compound & symmetry & system & functional & result \\
\hline
Ba4IrPt3 & P-3m1 & (10-10) facet & r²SCAN & work function 1.71 eV \\
Li3AlH6 & R-3 & - & r²SCAN & magnetization M 0.00 μB per atom \\
HfSiS & P4/nmm & - & r²SCAN, with faces that PET-OMat relaxed and DFT didn't & formation energy ΔE_f of a 5 nm nanocrystal, based on slabs optimized with a machine-learning force field alone -1.148 eV atom⁻¹ \\
crystal of BP grown at anion share 0.6 and a temperature of 725 °C, with beryllium doping of 10^19.7 per cm³ & - & - & our DFT code (r²SCAN) & log₁₀ of the free-hole density n_h in cm⁻³ 19.70; acceptor level measured from the valence-band edge 0.0727 eV; log₁₀ of the concentration of compensating charges in cm⁻³ 13.82; supersaturation Δμ 0.767 eV \\
H–Si(O)–NH–Si(O)–F dimers at +2% strain & - & - & VASP (PBE, initial state) & N 1s BE shift -0.33 eV \\
ReRh2Pt & P4mm & - & r²SCAN & E_f -0.12 eV atom⁻¹ \\
crystal of GeO2 grown at anion share 1 and a temperature of 950 °C, with aluminum doping of 10^15 per cm³ & - & - & our DFT code (r²SCAN) & electron chemical potential at 300 K 0.275 eV; log₁₀ of the solute saturation concentration in cm⁻³ 20.38; supersaturation Δμ -2.25 eV \\
KZrTe2 & R-3m & - & r²SCAN+rVV10 & E_f -1.17 eV atom⁻¹ \\
Ba2InNbO6 & Fm-3m & - & r²SCAN+rVV10 & cell volume per atom 14.2 Å³ per atom \\
ScBO3 & C2/c & - & r²SCAN & magnetization M 0.00 μB per atom \\
CsIrSn & P4/nmm & - & GGA-PBE & density ρ 7.15 g/cm^3; energy relative to competing phases 131 meV per atom; E_coh per atom 3.83 eV atom⁻¹; total density of states (TDOS) at E_F 0.21 per eV per atom \\
Nb4CuSiSb2 & I4/mcm & (100) facet & r²SCAN & surface energy 1.28 J/m^2 \\
Ta2N2Se & P-3m1 & - & r²SCAN+rVV10 & magnetization M 0.00 μB per atom \\
BaZrTeO6 & P312 & - & DD-r²SCANH with spin-orbit coupling & lowest direct band-to-band transition energy minus band gap in DD-r2SCANH 0.00 eV \\
[Zn(SiF6)(pyrazine)2]_n (ε = −0.25%) & - & - & r²SCAN-D4 & CO2 binding energy (BE) 51.7 kJ mol⁻¹; C2H2 binding energy (BE) 53.6 kJ mol⁻¹; xenon binding strength 31.1 kJ mol⁻¹ \\
SmFe2B2 & Fddd & - & GGA-PBEsol & E_f -0.39 eV atom⁻¹ \\